Computed values

DLPNO-CCSD(T)/CBS//B3LYP-D4 plus ωB97M-V/SMD solvation gives the aqueous reaction SiF3(CH2SiH3) + S(O)2(OH)(OOH) → SiF3(OCH2SiH3) + H2SO4 (undissociated molecules at 1 mol/L in pure water, no explicit solvent) (remark: checked against only a few measurements) a Gibbs energy of reaction at 25 °C of -320.5 kJ/mol.
PBEsol on HSE06 geometries gives a Be-on-Si substitution complexed with a F-on-C substitution in 4H-CSi [P63mc] (4H polytype, charge 0, spin 1/2, on the hexagonal site of Si and the quasi-cubic site of C, about C1 symmetry, nucleus: Be with 3 C at 1.79 to 1.80 Å, part of the defect, 3.58 Å from the atom with the most spin) (remark: this charge is never the stable one) an isotropic ⁹Be hyperfine coupling a of -0.54 MHz, an axial ⁹Be hyperfine coupling b (A∥ = a + 2b) of -0.43 MHz, a quadrupole coupling eQVzz/h of ⁹Be of 2.16 MHz and a net spin on the atom (in its Voronoi cell) of 0.026 electrons.
HSE06 on r²SCAN+rVV10 geometries gives the (010) 180° domain wall in orthorhombic Pca21 ZrO2 (tetragonal distortion flipped, polar layers in registry (local Pbca), strain perpendicular to P of 0% along a, -3% along b) (remark: not checked against measurements) a calculated band gap (of a single domain, on the supercell's k-mesh) of 5.45 eV and a calculated band gap (with the walls, on the supercell's k-mesh) of 5.42 eV.
r²SCAN with half a core hole predicts that an O atom (neighbours Ga at 1.89 Å (which has 4 O), Zn at 2.05 Å (5 O), Ga at 2.08 Å (5 O), In at 2.14 Å (5 O)) in amorphous 3:2:1 indium-gallium-zinc oxide (pristine, quenched model 5, 1 eV broadening, energies calibrated against the measured ZnO peak) (remark: not checked against measurements; a learned potential made the glass) has a peak cross-section of the O K-edge absorption (1st of 2 peaks) of 0.98 Mb and a peak cross-section of the O K-edge absorption (2nd of 2 peaks) of 1.41 Mb.
RPBE//rev-vdW-DF2 gives the reaction CHCHC* → CHC* + CH* on Si-terminated Mo5Si3(110) an activation barrier from the adsorbed reactant of 0.83 eV.
harmonic transition-state theory on r²SCAN+rVV10//rev-vdW-DF2 predicts that AlH3(N(CH3)3)* → AlH3* + N(CH3)3* on Mo(110) precovered with 5.3 I per nm² (in-plane cell area 1.12 nm²) (remark: the same calculation in rev-vdW-DF2 missed its lab check on clean surfaces' barriers; it may split as it lands; the layer rearranges into a higher form than its reference, and a lower one may exist; no saddle, and the path may rise further; may be too fast, as any rise to the separated fragments isn't counted) has a log10 of the forward rate constant in s⁻¹ (200 °C) of -3.6, a log10 of the forward rate constant in s⁻¹ (300 °C) of -0.5 and a log10 of the forward rate constant in s⁻¹ (400 °C) of 1.8.
r²SCAN on HSE06 geometries predicts that a Cd-on-Ga substitution complexed with a Zn-on-Ga substitution in wurtzite GaN (charge -1, spin 1/2, about C1 symmetry, nucleus: Zn with 4 N at 2.00 to 2.02 Å, part of the defect, 2.01 Å from the atom with the most spin) has a quadrupole coupling eQVzz/h of ⁶⁷Zn of 16.7 MHz and a net spin on the atom (in its Voronoi cell) of 0.034 electrons.
r²SCAN+rVV10 predicts that polar orthorhombic (Pca21) Hf0.5Zr0.5O2 with Tm on 12.5% of the cation sites and compensating vacancies on 3.12% of the O sites (stress-free, one quasi-random Hf14Zr14Tm4O62 cell) (remark: not checked against measurements) has a Hill bulk modulus of 213 GPa and a Hill shear modulus of 92 GPa.
r²SCAN predicts that an Al-on-Si substitution complexed with a vacancy on the N sublattice in β-N4Si3 (N site type: 3 × Si at mean 1.74 Å, spin polarization 1 μB at q = -1 and 0 μB at q = -2) (remark: the pair isn't bound at some charges; such values missed their lab check) has an emission width at 0 K (electron capture at charge -1) of 0.57 eV and an emission width at 0 K (hole capture at charge -2) of 0.57 eV.
PBEsol ΔSCF on r²SCAN+rVV10 geometries gives a C atom (bonded to H and 2 C, and to Ni of the surface) of intact adsorbed CpH on clean NiSi(010) surface (indexed in Pnma with b as the shortest axis) (surface coverage 0.89 nm⁻²) (remark: not checked against measurements; the thin slab distorts; the surface is metastable, as it has a lower form) a core-level C 1s binding-energy shift (relative to C bonded to H and 2 C in gaseous CpH, 1.35 and 1.46 Å from its heavy neighbours, after adding the adsorbate-free surface's work function) of -1.32 eV.
r²SCAN+rVV10 predicts that a C atom (in C12H33N4Zr; bonded to 3 H and N; one of 4 alike) of reacted Zr(NEtMe)4 (turned into C12H33N4Zr (with H from the slab, on O)) on amorphous Al2O3 with 7.2 OH per nm² (coverage 0.45 per nm²) (remark: one small patch, and a learned potential made the glass; the surface is metastable, as it has a lower form; other products may be lower) has a bond length C-H of 1.10 Å, a bond length C-N of 1.45 Å and a height above the adsorbate-free surface's top heavy atom of 3.6 Å.
harmonic transition-state theory on rev-vdW-DF2 predicts that the elementary step SiH2I2* → SiHI2* + H* on the Si termination of NbSi2(10-12) at 6.5 nm⁻² Br precoverage (in-plane cell area 1.53 nm²) (remark: this method missed its lab check on clean surfaces' barriers; the surface itself rearranges; the layer rearranges into a higher form than its reference, and a lower one may exist; the barrier may be far too high, as the top wasn't joined to the reactant; no saddle, as the path falls straight to the products) has a log10 of the forward rate constant in s⁻¹ (200 °C) of 1.0, a log10 of the forward rate constant in s⁻¹ (300 °C) of 3.0, a log10 of the forward rate constant in s⁻¹ (400 °C) of 4.4, a log10 of the backward rate constant in s⁻¹ (300 °C, per site at unit coverages) of 5.4 and a log10 of the reaction probability per collision from the gas (300 °C, if the layer doesn't block it) of -10.4.
HSE predicts that a Mg-on-Ga substitution complexed with a Sn-on-Ga substitution in β-Ga2O3 [C2/m] (charge +1, spin 1/2, on the Ga site with 6 O at a mean 2.00 Å and the Ga site with 6 O at a mean 2.00 Å, about C1 symmetry, nucleus: Sn with 6 O at 1.99 to 2.11 Å, part of the defect, 4.82 Å from the atom with the most spin) (remark: the isotropic part lacks core polarization) has a principal ¹¹⁹Sn hyperfine value (smallest in size) of 0.96 MHz, a principal ¹¹⁹Sn hyperfine value (middle in size) of 1.54 MHz and a principal ¹¹⁹Sn hyperfine value (largest in size) of 1.66 MHz.
DD-r²SCAN gives a substitutional As atom complexed with a substitutional Sb atom in diamond cubic Si [Fd-3m] (net magnetization 0 μB (q = +2), 1 μB (q = +1)) (remark: the pair isn't bound at some charges; such barriers missed their lab check, and real ones can be far lower) a Marcus capture barrier (electron capture at charge +2) of 0.37 eV, a classical capture barrier from the configuration-coordinate curves (hole capture at charge +1) of 0.55 eV and a Marcus capture barrier (hole capture at charge +1) of 1.18 eV.
r²SCAN with semicore states predicts that an O atom (bonded to 3 In at 2.03 to 2.18 Å) in amorphous In-Zn oxide (In:Zn = 2:1) (defect-free, quenched sample 5) (remark: such values missed their lab check; a learned potential made the glass) has a quadrupole coupling C_Q of ¹⁷O of 2.60 MHz.
ωB97X-D3(BJ) gives the gas-phase protolysis Zr(OH)2Cl2 + H2O → Zr(OH)3Cl + HCl an activation entropy at 298 K and 1 bar (from separated reactants, singlet path) of -141.6 J/(mol K) and a zero-point contribution to the activation enthalpy (from separated reactants, singlet path) of -6.4 kJ/mol.
rev-vdW-DF2 predicts that subsurface interstitial S under the Si/Ti-terminated Ti5Si3(0001) surface (2.1 S atoms/nm², most stable site 2.15 to 4.3 Å deep) (remark: this method missed its lab check on pure metals) has an absorption energy (S taken from gaseous H2S minus H2, negative if exothermic) of -3.21 eV and an energy relative to S on the surface of -0.03 eV.
DD-PBE0 on r²SCAN geometries predicts that an extra W atom in hydrogenated amorphous silicon carbide (SiC:H) with 42% H (charge +2, Fermi level at mid-gap, mean over cells' lowest sites) (remark: not checked against measurements; the glass is a bond-switching model) has a solution energy (against a free W atom) of -1.85 eV.
rev-vdW-DF2 on r²SCAN+rVV10 geometries predicts that the reaction Si-O + HCl → Si-Cl + H-O of one molecule with one Si-O bond in a-Zn2SiO4 (at one 1.65 Å bond between the attacked Si (bonded to 4 O) and the leaving O (bonded to 1 Si and 3 Zn, at 89°, 121° and 123° to the bond), selected for its low transition state) (remark: the same calculation in r2SCAN+rVV10 missed its lab check on reaction energies; a learned potential made the glass; other bonds change too; the search is unsure in glasses with a metal; the molecule splits at another bond first; the attacked bond doesn't fully break) has a reaction energy (from the free gas and the empty glass, negative if favourable) of 0.94 eV.
rev-vdW-DF2 predicts that SiH3N(CH3)2 on tetragonal WSi2(112), Si-terminated, precovered with N(CH3)2 (4.0 nm⁻²) (in-plane cell area 1.24 nm²) (remark: this method missed its lab check on clean surfaces; it binds differently on the clean surface) has a change in adsorption energy from the clean surface (positive if weaker) of 0.94 eV.
collision-limit rate theory on ωB97M-V//ωB97X-D3(BJ) predicts that the exchange reaction HfHI3(g) + BH3(g) → HfH2I2(g) + BH2I(g) (remark: not checked against measurements; no saddle was found, and the real rate may be far lower; the pair may be trapped as a complex) has a log10 of an upper bound on the rate constant in cm³ molecule⁻¹ s⁻¹ (100 °C, high-pressure limit) of -25.1, a log10 of an upper bound on the rate constant in cm³ molecule⁻¹ s⁻¹ (200 °C, high-pressure limit) of -21.4, a log10 of an upper bound on the rate constant in cm³ molecule⁻¹ s⁻¹ (300 °C, high-pressure limit) of -18.9 and a log10 of an upper bound on the rate constant in cm³ molecule⁻¹ s⁻¹ (400 °C, high-pressure limit) of -17.2.
r²SCAN with a full core hole gives an O atom (neighbours Ga at 1.81 Å (which has 4 O), Ga at 1.91 Å (3 O), Zn at 1.94 Å (4 O); 3.16 Å from the defect) at an O vacancy (charge 0; the missing O was bonded to 3 Ga; nearest metals Ga at 1.6 Å, Ga at 1.6 Å, Ga at 2.9 Å, Zn at 3.7 Å and Ga at 3.7 Å) in amorphous Ga-Zn oxide (Ga:Zn = 5:1) (1 eV broadening, energy scale calibrated to ZnO's measured peak) (remark: not checked against measurements; a learned potential made the glass) a peak cross-section of the O K-edge absorption (1st of 3 peaks) of 0.96 Mb, a peak cross-section of the O K-edge absorption (2nd of 3 peaks) of 1.08 Mb and a peak cross-section of the O K-edge absorption (3rd of 3 peaks) of 0.36 Mb.
HSE gives a Co-on-Al substitution in rhombohedral perovskite AlLaO3 (net magnetization 1 μB (q = +1), 0 μB (q = 0)) (remark: such barriers missed their lab check, and real ones can be far lower) a classical capture barrier from the configuration-coordinate curves (hole capture at charge 0) of 0.01 eV and a Marcus capture barrier (hole capture at charge 0) of 0.01 eV.
ωB97M-V with measured sublimation enthalpies predicts that the reaction WO2Cl2(g) + 1/2 CH3CH2OH(g) → W(s) + CO2(g) + 2 HCl(g) + 1/2 H2O(g) (remark: this method missed its lab check) has a reaction enthalpy at 298 K of 0.75 eV.
GGA-PBEsol predicts that the band of the skeletal bend at CH bonded to two C and Ru (mixed with the antisymmetric Ru-C stretch of CH bonded to two C and Ru; 2 modes per cell) at the reacting site after the step RuCp2 → Ru(C5H5)* + C5H5* on bare Cu(111) (0.9 nm² cell) (remark: such values missed their lab check in r2SCAN+rVV10; the product may have lower forms) has a harmonic wavenumber (intensity-weighted mean) of 546 cm-1.
r²SCAN on HSE06 geometries gives a Se-on-N substitution in wurtzite AlN [P63mc] (charge 0, spin 1/2, about Cs symmetry, nucleus: N with 4 Al at 1.88 to 1.89 Å, 1.89 Å from the atom with the most spin) a quadrupole coupling eQVzz/h of ¹⁴N of -0.47 MHz and a net spin on the atom (in its Voronoi cell) of 0.036 electrons.
r²SCAN gives a Si dangling bond (backed by two O and one Si) with added OH near the interface of SiO2 on Si(001) (model 2) (z = 0.9 Å into amorphous SiO2, with z = 0 at interface 1) (remark: one site in one model; the defect moves or rebonds away from this site; the site was built around H, so may be tight; a lower structure may be missing; not checked against measurements) a binding energy (positive if bound) relative to a free OH radical (Fermi level at the VBM of Si) of 3.95 eV, a binding energy (positive if bound) relative to a free OH radical (Fermi level at mid-gap of Si) of 4.33 eV and a binding energy (positive if bound) relative to a free OH radical (Fermi level at the CBM of Si) of 4.71 eV.
RPBE//r²SCAN+rVV10 gives the reaction O-SiH2(NHtBu)* + iPrOH → O-SiH2(OiPr)* + tBuNH2 (co-reactant's ligand exchange; following O-H* + SiH2(NHtBu)2 → O-SiH2(NHtBu)* + tBuNH2; the grafted Si is bonded to one O of the surface) on α-cristobalite SiO2(101) at a hydroxyl coverage of 4.9 nm⁻² (one OH per silanol Si) (in-plane supercell area of 1.63 nm²) (remark: r2SCAN+rVV10 missed its lab check on barriers; a higher saddle may lie on the way; the by-product is still bonded) a reverse barrier (from the adsorbed products) of 0.24 eV.
RPBE//rev-vdW-DF2 gives AlH(CH3)2 on Al/Ni-terminated NiAl(110) + 1.2 iPr-amd/nm² precoverage (1.64 nm² cell, iPr-amd: N,N'-diisopropylacetamidinate) (remark: the same calculation in rev-vdW-DF2 missed its lab check on clean surfaces; the clean surface's cell may differ in width) a change in adsorption energy from the clean surface (positive if weaker) of 0.45 eV.
transition-state theory on ωB97M-V//r²SCAN+rVV10 gives the reaction GaEt3 → GaEt2* + Et* (dissociative adsorption) on adsorbate-free monoclinic HfO2(-111) (A = 1.31 nm² per surface cell) (remark: r2SCAN+rVV10 missed its lab check on barriers; a lower path may exist) a log10 of the rate constant of crossing the barrier in s⁻¹ (from the adsorbed state, 100 °C) of 6.1, a log10 of the rate constant of crossing the barrier in s⁻¹ (from the adsorbed state, 200 °C) of 7.6, a log10 of the rate constant of crossing the barrier in s⁻¹ (from the adsorbed state, 300 °C) of 8.6 and a log10 of the rate constant of crossing the barrier in s⁻¹ (from the adsorbed state, 400 °C) of 9.2.
rev-vdW-DF2//r²SCAN+rVV10 predicts that the reaction Hf* + 4 F* + 4 Ga(NMe2)3(g) → Hf vacancy + Hf(NMe2)4(g) + 4 GaF(NMe2)2(g) at a top Hf atom (originally bonded to 6 F; already out on the surface, 6.3 Å from its lattice site) on fluorinated m-HfO2(-111), F areal density 18.3 × 10¹⁴ cm⁻² (restructured surface, 1.31 nm² supercell) (remark: r2SCAN+rVV10 missed its lab check on which materials etch; the surface has many rebuilt forms, and lower ones may exist; the surface is metastable, as it has a lower form) has an overall reaction energy per atom removed of 3.81 eV.
r²SCAN gives an O atom (neighbours Zn at 2.01 Å (which has 4 O), In at 2.09 Å (4 O), In at 2.24 Å (5 O), In at 2.30 Å (6 O); 2.6 Å from the defect) at an O vacancy holding one H (charge +1; as H on metal; the missing O was bonded to 3 In and 1 Zn; nearest metals Zn at 2.0 Å, In at 2.3 Å, In at 2.4 Å, In at 2.8 Å and In at 2.8 Å) in amorphous 5:1:6 indium-gallium-zinc oxide (remark: not checked against measurements; a learned potential made the glass; without the cell's charged background, about 0.2 eV higher per unit of positive charge; with the core hole its sign may differ) an initial-state O 1s binding-energy shift (relative to its element's mean in the defect-free film) of 0.65 eV and an initial-state O 1s binding-energy shift (relative to the same atom without the defect) of 0.41 eV.